Calculated properties

DFT-HSE06 predicts that NaAgGaCl5 [C2/c] has a calculated smallest direct band-gap energy E<sub>g</sub>,dir of 4.60 eV and a calculated band-gap energy (incl. SOC) of 4.53 eV. DFT-HSE06 predicts that trigonal Na<sub>2</sub>PdF<sub>6</sub> [P321] has a calculated smallest direct band-gap energy E<sub>g</sub>,dir of 4.63 eV and a calculated band-gap energy (incl. SOC) of 4.58 eV. DFT-HSE06 predicts that triclinic C<sub>8</sub>H<sub>6</sub>O<sub>6</sub>Pb [P-1] has a calculated smallest direct band-gap energy E<sub>g</sub>,dir of 3.79 eV, a calculated band-gap energy (incl. SOC) of 3.73 eV and a calculated minimum direct band gap with spin-orbit coupling of 3.77 eV. DFT-HSE06 gives monoclinic C<sub>4</sub>H<sub>16</sub>Cl<sub>4</sub>CuN<sub>2</sub>O<sub>2</sub> [C2/c] a calculated smallest direct band-gap energy E<sub>g</sub>,dir of 3.15 eV. DFT-HSE06 predicts that monoclinic K<sub>3</sub>ScNp<sub>2</sub>Te<sub>6</sub> [C2/m] has a calculated smallest direct band-gap energy E<sub>g</sub>,dir of 1.75 eV. DFT-HSE06 predicts that triclinic CsK<sub>2</sub>TiBr<sub>6</sub> [P1] has a calculated smallest direct band-gap energy E<sub>g</sub>,dir of 2.67 eV. DFT-HSE06 predicts that stannite-type Ag<sub>2</sub>ZnSnS<sub>4</sub> has a calculated smallest direct band-gap energy E<sub>g</sub>,dir of 1.35 eV, a calculated band-gap energy (incl. SOC) of 1.33 eV and a calculated minimum direct band gap with spin-orbit coupling of 1.33 eV. DFT-HSE06 gives triclinic C<sub>4</sub>H<sub>4</sub>BrCu<sub>3</sub>N<sub>6</sub> [P-1] a calculated smallest direct band-gap energy E<sub>g</sub>,dir of 3.51 eV and a calculated band-gap energy (incl. SOC) of 3.45 eV.